TlFeF6 in R-3 was studied in hybrid DFT (HSE06), where its largest atomic moment equals 4.13 μB, its magnetisation equals 0.00 T and its lead of parallel spins over the best other order equals -10 meV per magnetic atom.

Within r2SCAN+U, CaFe3Si4O12 in P2_1 is found to have a largest atomic moment of 3.50 μB, a magnetisation of 0.00 T and a lead of parallel spins over the best other order of -1 meV per magnetic atom.

Within r2SCAN+U, Mn3Sn(PO4)4 in Pm is found to have a largest atomic moment of 4.04 μB, a magnetisation of 0.00 T and a lead of parallel spins over the best other order of -3 meV per magnetic atom.

Within DFT (r2SCAN), Co5Si2B in I4/mcm is found to have a largest atomic moment of 1.44 μB, a magnetisation of 0.76 T and a size of the spin polarisation at Fermi level of 35 %.